DFT results

MgIn2 in Cmmm, no. 65; r2SCAN; ρ_calc: 5.798 g/cc; average nearest-neighbor distance: 3.036 Å; cell parameter a: 5.208 Å; cell length b: 8.945 Å; unit-cell parameter c: 3.123 Å; avg. NN distance at the Mg site (16 neighbors): 3.570 Å
ZrTiV2N2 in Pm, no. 6; r2SCAN; ρ_calc: 6.136 g/cc; average nearest-neighbor distance: 2.048 Å; cell parameter a: 4.755 Å; cell length b: 2.951 Å; unit-cell parameter c: 5.192 Å; interaxial angle β in the conventional cell: 92.32 deg
Fe3Ni3SbAs2 in P-62m, no. 189; r2SCAN (remark: not the ground state); ρ_calc: 8.241 g/cc; average nearest-neighbor distance: 2.430 Å; cell parameter a: 6.043 Å; unit-cell parameter c: 3.920 Å; As–neighbour distance averaged over the 9 closest atoms: 2.529 Å; Sb–neighbour distance averaged over the 9 closest atoms: 2.545 Å
potassium indium tungstate in P-3m1, no. 164; r2SCAN; ρ_calc: 5.050 g/cc; average nearest-neighbor distance: 1.887 Å; cell parameter a: 5.853 Å; unit-cell parameter c: 7.199 Å; W–neighbour distance averaged over the 4 closest atoms: 1.775 Å
PtAgCu6 in P4/mmm, no. 123; r2SCAN; ρ_calc: 11.18 g/cc; average nearest-neighbor distance: 2.602 Å; cell parameter a: 3.716 Å; unit-cell parameter c: 7.365 Å; avg. NN distance at the Ag site (12 neighbors): 2.634 Å
MgHgZnCdTe4 in Cm, no. 8; HSE06; ρ_calc: 5.686 g/cc; average nearest-neighbor distance: 2.748 Å; cell parameter a: 16.85 Å; cell length b: 4.541 Å; unit-cell parameter c: 7.884 Å; interaxial angle β in the conventional cell: 117.9 deg
Na2Li2Zn2SeS3 in Cm, no. 8; PBEsol; ρ_calc: 3.278 g/cc; average nearest-neighbor distance: 2.460 Å; cell parameter a: 15.26 Å; cell length b: 3.961 Å; unit-cell parameter c: 6.863 Å; interaxial angle β in the conventional cell: 116.7 deg
InSbO3 in Pna21, no. 33; r2SCAN; ρ_calc: 5.325 g/cc; average nearest-neighbor distance: 2.014 Å; cell parameter a: 5.762 Å; cell length b: 10.89 Å; In–neighbour distance averaged over the 5 closest atoms: 2.122 Å
NiAg3 in P4/mmm; PBEsol; ρ_calc: 10.57 g/cc; average nearest-neighbor distance: 2.677 Å; cell parameter a: 2.817 Å; unit-cell parameter c: 7.566 Å; mean distance between the Ag site and its first-shell neighbors: 2.833 Å
Cd3Se2Te in C2; PBEsol; ρ_calc: 6.438 g/cc; average nearest-neighbor distance: 2.693 Å; cell parameter a: 7.605 Å; cell length b: 4.256 Å; unit-cell parameter c: 9.926 Å; interaxial angle β in the conventional cell: 90.02 deg
CaPdRhP2 in I-4m2, no. 119; r2SCAN; ρ_calc: 6.452 g/cc; average nearest-neighbor distance: 2.456 Å; cell parameter a: 4.061 Å; unit-cell parameter c: 9.718 Å; avg. NN distance at the Rh site (4 neighbors): 2.435 Å
Pt4Cu in I4/mmm, no. 139; r2SCAN; ρ_calc: 19.25 g/cc; average nearest-neighbor distance: 2.688 Å; cell parameter a: 2.759 Å; unit-cell parameter c: 19.14 Å; avg. NN distance at the Pt site (12 neighbors): 2.758 Å
Sc3OsRuAu in I4/mmm; r2SCAN; ρ_calc: 9.994 g/cc; average nearest-neighbor distance: 2.776 Å; cell parameter a: 4.625 Å; unit-cell parameter c: 19.36 Å; Ru–neighbour distance averaged over the 8 closest atoms: 2.776 Å; Os–neighbour distance averaged over the 8 closest atoms: 2.776 Å
Ta3Cd in Cmmm, no. 65; r2SCAN; ρ_calc: 14.66 g/cc; average nearest-neighbor distance: 2.845 Å; cell parameter a: 3.395 Å; cell length b: 4.567 Å; unit-cell parameter c: 9.570 Å; avg. NN distance at the Cd site (14 neighbors): 3.121 Å
Ti2GeSi2 in Immm; r2SCAN; ρ_calc: 4.854 g/cc; average nearest-neighbor distance: 2.501 Å; cell parameter a: 3.539 Å; cell length b: 6.152 Å; unit-cell parameter c: 7.056 Å; avg. NN distance at the Ge site (4 neighbors): 2.597 Å
ScIrCo4 in F-43m, no. 216; r2SCAN; ρ_calc: 10.28 g/cc; average nearest-neighbor distance: 2.504 Å; cell parameter a: 6.735 Å; avg. NN distance at the Sc site (16 neighbors): 2.822 Å
IrCuAl2 in P4/mmm, no. 123; PBEsol; ρ_calc: 9.780 g/cc; average nearest-neighbor distance: 2.568 Å; cell parameter a: 2.965 Å; unit-cell parameter c: 5.981 Å; avg. NN distance at the Ir site (12 neighbors): 2.715 Å
Zr2NbIr in Ama2, no. 40; r2SCAN; ρ_calc: 10.35 g/cc; average nearest-neighbor distance: 2.708 Å; cell parameter a: 5.368 Å; cell length b: 7.459 Å; unit-cell parameter c: 7.494 Å; avg. NN distance at the Zr site (14 neighbors): 3.090 Å
Ti2SiC in R3m, no. 160; r2SCAN; ρ_calc: 4.378 g/cc; average nearest-neighbor distance: 2.252 Å; cell parameter a: 3.027 Å; unit-cell parameter c: 19.48 Å; avg. NN distance at the Si site (13 neighbors): 2.898 Å
Co3NiRu4 in Im-3m, no. 229; r2SCAN; ρ_calc: 10.47 g/cc; average nearest-neighbor distance: 2.545 Å; cell parameter a: 5.877 Å; avg. NN distance at the Ru site (8 neighbors): 2.545 Å
CaZnGe in F-43m; PBEsol; ρ_calc: 4.670 g/cc; average nearest-neighbor distance: 2.740 Å; cell parameter a: 6.327 Å; avg. NN distance at the Ge site (4 neighbors): 2.740 Å
NiAu2In4 in R-3m, no. 166; r2SCAN; ρ_calc: 10.10 g/cc; average nearest-neighbor distance: 2.664 Å; cell parameter a: 4.281 Å; unit-cell parameter c: 28.34 Å; avg. NN distance at the Ni site (8 neighbors): 2.665 Å
cubic cesium silver bismuth chloride; HSE06; ρ_calc: 4.075 g/cc; average nearest-neighbor distance: 2.939 Å; cell parameter a: 10.90 Å; avg. NN distance at the Ag site (6 neighbors): 2.747 Å; vs expt.: a = 10.777 Å (double perovskite)
La2Cd4Zn2GaSn in C222; r2SCAN; ρ_calc: 7.327 g/cc; average nearest-neighbor distance: 2.833 Å; cell parameter a: 6.437 Å; cell length b: 11.39 Å; unit-cell parameter c: 6.468 Å; avg. NN distance at the Cd site (5 neighbors): 2.726 Å